First-principles data

We ran r2SCAN meta-GGA on a Be-for-Al substitution in ScAl3 [Pm-3m] and found that its QTAIM atomic charge q(Be) is -0.01 e, its magnetic moment on the Be atom is 0 Bohr magnetons, its minimum Be-Al distance is 2.84 angstrom and its minimum Be-Sc distance is 2.87 angstrom.

When an extra Be atom in organosilicate glass (SiCOH) with CH2 as a quarter of its bridges (charge 0, mean over cells) is calculated with r2SCAN meta-GGA (remark: the glass is a bond-switching model), the QTAIM charge of Be at the start of migration is 1.71 e, the net spin moment at the initial site of the migration path is 0.0 Bohr magnetons, the first-neighbor distance of Be at the starting point of the migration path is 1.37 angstrom and the strain energy of the glass in the initial state of migration is 5.56 eV.

We ran r2SCAN meta-GGA on a Be-for-Ti substitution in TiB2 [P6/mmm] and found that its QTAIM atomic charge q(Be) is 1.69 e, its magnetic moment on the Be atom is 0 Bohr magnetons, its defect relaxation volume is -1.8 Å³, its minimum Be-B distance is 2.06 angstrom and its minimum Be-Ti distance is 2.62 angstrom.

We ran r2SCAN meta-GGA on Be diffusion by exchange with a vacancy in AlRu [Pm-3m] (replacing ruthenium, with a ruthenium-site vacancy as its partner) and found that its Q_Bader(Be), lowest-energy state is 0.64 e, its local magnetic moment on Be in the most stable configuration is 0 Bohr magnetons, its relaxation volume in the lowest-energy state is -2.6 Å³, its shortest Be-Al distance in the lowest-energy state is 2.56 angstrom and its shortest Be-Ru distance in the lowest-energy state is 2.69 angstrom.

We ran r2SCAN meta-GGA on a Be-for-Al substitution in AlTiN2 [I41/amd] (ordered phase of the alloy) and found that its QTAIM atomic charge q(Be) is 1.75 e, its magnetic moment on the Be atom is 0 Bohr magnetons, its defect relaxation volume is -1.8 Å³ and its minimum Be-N distance is 1.81 angstrom.

When Be on Ga's site next to interstitial Be in wurtzite GaN [P63mc] (charge +1, atom: Be with 3 N at 1.59 to 1.77 Å and 1 Be at 1.90 Å, part of the defect) is calculated with r2SCAN meta-GGA, the QTAIM atomic charge of Be in the ground state is 1.68 e.

We ran r2SCAN meta-GGA on Be diffusion by exchange with a vacancy in AlOs [Pm-3m] (replacing aluminum, with an aluminum-site vacancy as its partner) (remark: in the lowest pair an atom of Os has filled the Al vacancy and left its own site empty) and found that its Q_Bader(Be), lowest-energy state is 1.59 e, its local magnetic moment on Be in the most stable configuration is 0 Bohr magnetons, its relaxation volume in the lowest-energy state is -5.0 Å³, its shortest Be-Os distance in the lowest-energy state is 2.47 angstrom and its shortest Be-Al distance in the lowest-energy state is 2.95 angstrom.